DFT results

tetragonal barium cobalt oxide (Ba3CoO5) [I4/mcm]
functional: r2SCAN+U
crystal density: 5.92 g/cm3
energy relative to the most stable decomposition products: -12 meV per atom

Ta3Ni2SiC [Fd-3m]
functional: r²SCAN
net magnetization: 0.0 μB per atom

monoclinic calcium chromium ruthenium oxide (Ca2CrRuO6) [P21/c]
functional: r²SCAN
maximum atomic magnetic moment μ_max: 2.17 μ_B
magnetic polarization J: 0.00 T
energy change from FM to the most stable non-FM ordering: -202 meV per magnetic atom

Li2O [Pnma]
functional: HSE
theoretical direct gap Eg^dir: 7.48 eV

TlGaCl4 [I41/a]
functional: GGA-PBE
V/N: 32 Å³/atom

orthorhombic lanthanum iron antimonide (LaFeSb3) [Pbcm]
functional: r²SCAN
E_form: -0.6 eV atom⁻¹

PaNiIn [F-43m]
functional: r²SCAN
E_form: -0.3 eV atom⁻¹

orthorhombic RaSbI [Pnma]
functional: HSE
theoretical direct gap Eg^dir: 1.05 eV

PaO2Cl [P63/mmc]
functional: r2SCAN+rVV10
energy relative to the most stable decomposition products: 49 meV per atom

Tl2Cu3Pd2PtO8 [C2/c]
functional: r2SCAN+rVV10
energy change from FM to the most stable non-FM ordering: -36 meV per magnetic atom

triclinic Ca6TeI10 [P-1]
functional: r2SCAN+rVV10
E_form: -1.8 eV atom⁻¹

Li13Cr5O18 [C2/c]
functional: r2SCAN+U+rVV10
crystal density: 3.61 g/cm3
energy relative to the most stable decomposition products: 33 meV per atom

rhombohedral CrZnSbTe [R3m]
functional: r²SCAN
V/N: 25 Å³/atom

rhombohedral magnesium vanadium oxide (MgV3O6) [R3]
functional: r2SCAN+rVV10
energy relative to the most stable decomposition products: 10 meV per atom
density of states at the Fermi level: 0.20 per eV per atom

monoclinic CaB2O4 [P21/c]
functional: HSE
theoretical direct gap Eg^dir: 8.40 eV
crystal density: 3.33 g/cm3
experiment: CaB2O4 (calciborite, Pccn): density 2.88 g/cm³ (directly measured, natural mineral)

monoclinic barium aluminum hydride (Ba2AlH7) [C2/c]
functional: G0W0 with the Bethe-Salpeter equation (from r2SCAN)
lowest zero-momentum exciton energy EX (G0W0/BSE): 4.58 eV
theoretical exciton binding energy included in the optical gap: 0.62 eV